crystal, system, theory, remark, energy of the transition state relative to the gas-phase reactant [eV]
the reaction CH3OH* → CH3O* + H* on Ru(10-15) precovered with 1.8 PhEt per nm², "1.69 nm² cell, PhEt: ethylbenzene", RPBE//rev-vdW-DF2, any barrier to entering the layer is left out, 0.37
MoCl4(ads) → MoCl3(ads) + Cl(ads) on Mo(321) at a NH precoverage of 12.6 nm⁻², supercell area of 1.11 nm², optB88-vdW//rev-vdW-DF2, the same calculation in rev-vdW-DF2 missed its lab check on clean surfaces' barriers; any barrier to entering the layer is left out, -3.75